Sr-In compound SrIn4 [No. 12] | PBE | density 6.19 g/cm³ | energy above competing phases 0 meV/atom | cohesive energy 2.46 eV/atom | states at Fermi level 0.38 per eV per atom